Simulation summary

* HfTa3C2 (Pm): r2SCAN density 14.40 g/cm³, energy above competing phases 92 meV/atom, cohesive energy 8.19 eV/atom, states at Fermi level 0.50 per eV per atom
* Ag3 Au1 Be2 Se8 Si2 (P4̄, No. 81): r2SCAN net magnetic moment 0.00 μB per atom
* Nb1 V1 Zn1 Zr2 (I4mm, No. 107): PBEsol shear modulus 27 GPa, Young's modulus 77 GPa
* Cu3 S3 Te1 V1 (R3m, No. 160): HSE06 calculated band gap 1.62 eV
* Li2MgSe2 (R3m): r2SCAN+rVV10 density 3.32 g/cm³, energy above competing phases 47 meV/atom, cohesive energy 3.49 eV/atom
* Ga2 H6 Sr1 (Pa3̄, No. 205): HSE06 highest vibration at Γ, without the longitudinal shift, in HSE06 1757 cm⁻¹
* Be1 Cu2 O4 Si1 (Pc, No. 7): HSE06 calculated least direct gap 2.56 eV
* B4 Y1 Zr1 (P6/mmm, No. 191): r2SCAN volume 11.1 Å³ per atom
* Ge4 Mg3 Pt3 (Im3̄m, No. 229): r2SCAN, for the best-conducting or the mean polarisation (remark: above a zero of ε1 at 0.54 eV that is too damped to count) energy of the lowest plasmon for the best-conducting or the mean polarisation 16.75 eV
* Ca1 Mg1 O18 Sn5 Sr3 Y2 (011) (P2₁/m, No. 11): r2SCAN surface energy 0.99 J/m²
* CuZn2GaTe4 (I-4): r2SCAN electronic permittivity by r2SCAN 9.49
* B6 O13 Zn4 (I4̄3m, No. 217): PBEsol shear modulus 91 GPa, Young's modulus 236 GPa